## MoSi2-type Au2Al (I4/mmm)
PBEsol results
lowest optical phonon at the zone centre (negative if imaginary): 92.11 cm⁻¹